DFT results

When gaseous CuCl(CNMe) (name: chloro(methyl isocyanide)copper) is calculated with binary-encounter-Bethe (BEB) theory on Hartree-Fock orbitals with an ωB97M-V threshold (remark: not checked against measurements; its ionization threshold is unsure; Hartree-Fock's electronic state may differ from DFT's), the total electron-impact ionization cross section at 10 eV is 0.276 Å², the total electron-impact ionization cross section at 12 eV is 1.00 Å², the total electron-impact ionization cross section at 15 eV is 2.14 Å², the total electron-impact ionization cross section at 20 eV is 4.17 Å², the total electron-impact ionization cross section at 30 eV is 7.47 Å² and the total electron-impact ionization cross section at 50 eV is 10.6 Å².
When A15 Mo3Pt (Pm-3n) (r2SCAN structure) is calculated with LAK (remark: the lattice has imaginary phonons at 295 K in one or more functionals), the ballistic conductance per area (across the (001) plane) is 0.715 ×10¹⁵ S/m², the ballistic conductance per area (across the (110) plane) is 0.774 ×10¹⁵ S/m² and the ballistic conductance per area (across the (111) plane) is 0.805 ×10¹⁵ S/m².
We ran RPBE//r2SCAN+rVV10 on a neutral In atom on Si's site in clean 2×1 Si(001) with all top-layer sites occupied by germanium (surface supercell of 2.36 nm²) (remark: r2SCAN+rVV10 missed its lab check; includes a rearrangement of the surface; may include the trapping of the dopant's carrier) and found that its segregation energy from the ninth atomic layer to the fourth atomic layer (under a dimer row) (negative if favourable) is -0.31 eV.
We ran RPBE//rev-vdW-DF2 on Al(CH3)Br(a) → AlBr(a) + CH3(a) on the molybdenum (321) surface (remark: further bonds break past the saddle) and found that its activation barrier from the adsorbed reactant is 0.05 eV.
We ran harmonic transition-state theory on RPBE//rev-vdW-DF2 on the reaction CN* → C* + N* on Si-terminated tetragonal MoSi2(112) (remark: the surface itself rearranges; a much lower path may exist) and found that its log10 of the forward rate constant in s⁻¹ (200 °C) is -13.0, its log10 of the forward rate constant in s⁻¹ (300 °C) is -8.8, its log10 of the forward rate constant in s⁻¹ (400 °C) is -5.8 and its log10 of the backward rate constant in s⁻¹ (300 °C, per site at unit coverages) is -3.9.
We ran r2SCAN on an H atom (neighbours In at 1.69 Å (which has 4 O); nearest O at 2.28 and 2.39 Å) at interstitial H (charge -1; as H on metal; nearest metals In at 1.7 Å, Ga at 2.3 Å, In at 3.0 Å, Ga at 3.2 Å and Ga at 3.2 Å) in amorphous indium-gallium oxide (3:1 In:Ga) (remark: such values missed their lab check, which had only other elements; a learned potential made the glass; the structure isn't a minimum in HSE06; usually not the lowest form at this charge; includes a lasting rearrangement of the glass) and found that its quadrupole coupling C_Q of ²H is 0.077 MHz and its field-gradient asymmetry η is 0.11.
When polar orthorhombic HfO2 containing Zr on 25% of the cation sites in a planar arrangement, adjacent cation planes normal to the a axis being filled in turn (no external stress, supercell composition Hf24Zr8O64) is calculated with LDA, the mean static permittivity (at fixed strain) is 21.9, the static permittivity along the long axis a (at fixed strain) is 19.5, the static permittivity along b (at fixed strain) is 24.3 and the static permittivity along the polar axis c (at fixed strain) is 21.9.
We ran r2SCAN on interstitial H in amorphous In-Ga-Zn oxide (In:Ga:Zn = 1:3:6) (charge -1, with H bonded to Zn at 1.68 Å, Zn at 1.72 Å, and 2.66 Å from the nearest O) (remark: a learned potential made the glass; this method's wavenumbers just missed their lab check) and found that its highest harmonic wavenumber of H is 1414 cm-1 and its Bader charge of H is -0.42 e.